According to SevenNet-l3i5+D3(BJ) (machine-learned potential), LuYSc2O6 (R32) has an E_form of -3.54 eV/atom.
According to PBEsol, InGaO3 (R-3) has a cell parameter a of 5.242 Å, a cell length c of 14.12 Å, a density of 6.897 g/cc and an avg. NN distance rNN of 1.988 Å.
According to r2SCAN, SnReS4 (P-6m2) (remark: doubtful: it includes the strain energy of another functional's geometry) has an E_form of -0.21 eV/atom.
According to r2SCAN, Ta5W2C7 (R-3m) (uniaxial strain ∥ [1-100]: +2%) has a mean atomic volume of 11.0 Å³ per atom.
According to PBEsol, Cu2O (Pn-3m) (+3% uniaxial strain along [110]) has a lowest optical-branch frequency at the BZ center (negative for an imaginary mode) of 60.22 cm⁻¹.
According to PBEsol, Ba3LaTa3O12 (R3m) has an E_form of -3.14 eV/atom.
According to HSEsol, cubic LaCoO3 (at 5 GPa) (remark: doubtful) has a net magnetization of 0.00 Bohr magnetons per atom. In experiments on LaCoO3 (phase not stated), the saturation moment per atom is 0.12 μB (10 K, tensile-strained epitaxial film on LSAT(110), magnetization curve).
According to PBE+D3(BJ), Ga4Te2SeS (P3m1) (remark: doubtful: the gap is so narrow that the bands may be inverted) has a harmonic average of the effective mass of holes over crystal directions of 0.225 m0.
At the PBEsol level, Sc2O2Se (I4/mmm) (at 9 GPa) shows a cell parameter a of 3.514 Å, a cell length c of 10.88 Å, a density of 4.963 g/cc, an avg. NN distance rNN of 2.229 Å, a smallest first-neighbour distance of scandium of 2.034 Å and a d_max from Sc to its first coordination shell of 2.034 Å.
At the LDA level, HfZr (P-6m2) shows a lowest optical-branch frequency at the BZ center (negative for an imaginary mode) of 72.75 cm⁻¹.
According to HSE06@PBE, NaLiTaNbO6 (R3) (-2.4% (0001) biaxial strain, out-of-plane dimension fixed) has a calculated min. direct gap of 5.280 eV.
According to PBE+D3(BJ), Ga2SeS (P3m1) (uniaxial strain ∥ [1-100]: +1%) has a calculated energy gap of 1.03 eV.